Computed values

At the RPBE on rescaled r²SCAN geometries level, fluorine trapped by the silicon vacancy in trinickel silicide in Pm-3m (remark: not checked against measurements; it has a very soft mode at the vacancy, so its vibrations are rough) shows a log10 of the vacancies per host atom needed to trap half of the F (100 °C) of -38.5, a log10 of the vacancies per host atom needed to trap half of the F (400 °C) of -22.2 and a log10 of the vacancies per host atom needed to trap half of the F (800 °C) of -14.7.
According to r²SCAN on r²SCAN+rVV10 geometries, a C atom (bonded to 3 H and C; one of 3 alike) of intact adsorbed GaEt3 on a-Si3N4 surface at coverages of 4.3 nm⁻² for NH2 and 4.3 nm⁻² for NH (coverage 0.86 × 10¹⁴ cm⁻²) (remark: one small patch, and a learned potential made the glass; the surface is metastable, as it has a lower form) has a Bader charge of C (ground state) of 0.01 e, a Bader charge of C (with the core hole, counting its charge) of -1.09 e, an adsorbate's gain of Bader electrons with the core hole (which overstates the charge transfer) of 0.07 and a range of the initial-state C 1s shifts over the like atoms (highest less lowest) of 0.11 eV.